Simulation summary

| Crystal | Symmetry | System | Functional | Remark | Result | experimental value |
|---|---|---|---|---|---|---|
| diamond-cubic Ge | Fd-3m | neutral vacancy (VGe), 54-atom host supercell, chemical potentials taken from the elemental phases | Tersoff (force field) | - | formation energy E_f 3.61 eV | Ge (Fd-3m): vacancy formation energy 192.9 kJ/mol, or 1.999 eV |
| ordered Mg0.5Zn0.5Se | P3m1 | (11-20) slab, t_film = 8.3 Å | PBE | - | CBM depth below vacuum 3.68 eV | - |
| ordered NiGe0.5Si0.5 | Pmm2 | (110) slab, t_film = 4.6 Å | RPBE | doubtful: it includes the strain energy of another functional's geometry | surface energy 0.63 J/m² | - |
| Si4GeC3 | Cm | neutral Si-on-Ge antisite (SiGe), supercell size: 32 atoms | PBE | - | average outward relaxation of the first-neighbor shell around the defect -0.029 Å; displacement d_max of the most displaced host atom 0.030 Å | - |
| GaAlN2 | P3m1 | (11-20) surface, 7.9 Å film | LDA | - | ionization energy 6.00 eV | - |
| Ni | Fm-3m | (001) slab, t_film = 5.3 Å | vdW-DF-cx | - | net magnetic moment μ 0.69 μB/atom | - |
| ordered Sc0.6Al0.1In0.3N | Amm2 | - | mBJ | - | CBM effective mass 0.44 m_e | - |
| TaSiC2 | R3m | Al dopant on a Si site (AlSi), 1 of 7 replaced | PBE | - | substitution energy -0.43 eV | - |
| CuInSTe | R3m | (11-20) surface, 8.4 Å film | vdW-DF-cx | - | CBM depth below vacuum 4.75 eV | - |
| Rh2CoNi2Al5 | C2/m | - | PBEsol | - | closest atom–atom distance 2.445 Å | - |
| ordered Zr0.5Ti0.5O2 | C2/m | (100) slab, t_film = 15.4 Å | SevenNet-l3i5 (machine-learned potential) | - | surface energy 1.04 J/m² | - |
| Fe3NiB4 | Pm | - | PBE | - | net magnetic moment μ 0.30 μB/atom | - |
| CaZrO3 | P3m1 | neutral native O interstitial (O_i), +2% biaxial strain in the (0001) plane of the ordered structure, 30-atom supercell, referenced to the pure elements | LDA | - | formation energy E_f -0.22 eV | - |
| TiO2 | P3_121 | (10-11) slab, t_film = 7.8 Å | PBEsol | - | ionization energy 7.92 eV | TiO2 (phase not stated): ionisation energy 7.3 eV |
| Cd2ZnTe3 | P3m1 | (11-20) slab, t_film = 4.5 Å | HSE06 | - | ionization energy 5.85 eV | - |
| SnPtSe3S | - | two-dimensional crystal | r2SCAN | - | alloy formation energy referenced to the corresponding SnPtSe4 and SnPtS4 sheets -2.298 meV per atom | - |
| VCl3 | R-3 | two-dimensional crystal, 1-layer slab | PBE+D3(BJ) | - | density of electronic states g(E) within roughly 0.2 eV on either side of the Fermi level 0.980 states/eV per atom; spin polarisation of the electronic states near the Fermi level 100 %; highest spin moment of any atom 1.849 μ_B | - |
| Ba4Zr2HfTiO12 | I4mm | - | MACE-MPA-0 (machine-learned potential) | - | heat of formation -3.37 eV/atom | - |
| NbMo | Cmmm | (100) slab, t_film = 9.7 Å | PBE | - | surface energy 3.07 J/m² | - |
| PdSeS | Pca2_1 | - | PET-OMAD-S (machine-learned potential) | - | B_0 38 GPa | - |
| GaS | - | sheet | PBE+D3(BJ) | - | calculated widest gap in the density of states around E_F 2.546 eV; calculated HOMO-LUMO energy gap ΔE_HL 2.546 eV | - |
| LaLuO3 | Pnma | (100) slab, t_film = 12.0 Å | PBE | - | nearest-neighbor distance averaged over all atoms 2.205 Å; z_max − z_min of the slab's atomic positions 10.66 Å; closest atom–atom distance 2.071 Å | - |
| SbPO4 | P2_1/m | - | PBE+D3(BJ) | - | calculated electronic band gap 3.97 eV | - |
| MgCuP | Pnma | neutral Mg vacancy, 24-atom cell, from the pure elements | MACE-MPA-0 (machine-learned potential) | - | formation energy E_f 1.32 eV | - |
| Pb2SnSe2Te | Imm2 | (010) slab, t_film = 6.2 Å | AM05 | - | CBM depth below vacuum 3.22 eV | - |
| wurtzite ZnSe | P63mc | (10-10) surface, 13.8 Å film | r2SCAN | - | ionization energy 5.93 eV | ZnSe (F-43m): ionisation energy 6.7 eV (sum of band gap and electron affinity) |
| layered α-LiAlO2 | - | Si dopant on an Al site (SiAl), biaxial ε_∥ = -0.75% in (0001) ({111} in cubic indices), 1/7 substitution | PBEsol | - | a 2.782 Å; cell length c 14.34 Å; mean dopant-site bond length (CN = 6) 1.947 Å; ΔV_atom/V_atom 0.912 % | - |
| CaAl2C2 | P2/m | (110) slab, t_film = 7.5 Å | PBE | - | surface energy 0.54 J/m² | - |
| RuV2WO10 | Pmn2_1 | - | PBE | - | volume 15.9 Å3/atom | - |
| TiMo | - | thin film exposing the (001) face, roughly 10 Å in thickness, a {211} face of the cubic parent, outermost titanium substituted with niobium | PBEsol | - | density of electronic states g(E) within roughly 0.2 eV on either side of the Fermi level 1.171 states/eV per atom | - |
| K2Ga3 | I4/mmm | neutral Ga vacancy (4-fold site), 30-atom cell, K-rich | LDA | - | formation energy E_f 0.92 eV | - |
| rhombohedral MoS2 | - | two-dimensional crystal, number of layers: 3 | HSE06 | doubtful | CBM depth below vacuum 4.27 eV | MoS2 (P63/mmc): electron affinity 4 eV |